{"compound": "MoO2(100) (tugarinovite type) covered by Sn(100)", "method": "r²SCAN+rVV10", "W_sep [J/m²]": 0.84, "work of adhesion W_ad (at most 2γ_metal) [J/m²]": 0.84, "wetting angle θ [°]": 65, "equilibrium interface separation d_eq [angstrom]": 2.10}
{"compound": "SrTa4O11(10-12)/LaLuO3(001)", "method": "r²SCAN+rVV10", "W_sep [J/m²]": 2.13, "shortest interfacial contact distance [angstrom]": 1.99, "interface dipole Δ [eV]": 1.62}
{"compound": "InP(110)/GaAs(110)", "method": "r²SCAN+rVV10", "W_sep [J/m²]": 1.74, "shortest interfacial contact distance [angstrom]": 2.35, "interface dipole Δ [eV]": -0.05}
{"compound": "Sb2Te(0001)/TaB2(10-11)", "method": "r²SCAN+rVV10", "W_sep [J/m²]": 0.88, "shortest interfacial contact distance [angstrom]": 2.32, "Φ(Sb2Te) − Φ(TaB2) [eV]": -0.04}
{"compound": "cubic ZrO2(111)/In4Sn3O12(01-1)", "method": "r²SCAN+rVV10", "W_sep [J/m²]": 2.32, "shortest interfacial contact distance [angstrom]": 2.05, "interface dipole Δ [eV]": 0.02}
{"compound": "Ru(10-10)/Bi2GeO5(110)", "method": "r²SCAN+rVV10", "remark": "this method failed a lab check: work of separation", "W_sep [J/m²]": 1.76}
{"compound": "Rh(001) on BaO-ended BaSnO3(001) (cubic perovskite structure)", "method": "r²SCAN+rVV10", "remark": "this method failed a lab check: a work of adhesion's change between two substrates", "W_sep [J/m²]": 1.09, "work of adhesion W_ad (at most 2γ_metal) [J/m²]": 1.09, "wetting angle θ [°]": 130}
{"compound": "Fddd TiSi2(111) on Fm-3m NbN(100)", "method": "r²SCAN+rVV10", "W_sep [J/m²]": 1.66, "shortest interfacial contact distance [angstrom]": 1.85, "Φ(TiSi2) − Φ(NbN) [eV]": 1.44}